First-principles data

1. Nb10ZnAl4 (P42/mnm), (201) surface: r²SCAN surface energy 2.50 J/m²
2. orthorhombic Al2W3O12: HSE06 theoretical band gap 6.12 eV
3. Ca3CdO4(310) (Pm-3m): r²SCAN surface energy 1.10 J/m²
4. LaGdUO6 (Imm2): r²SCAN bulk modulus 179 GPa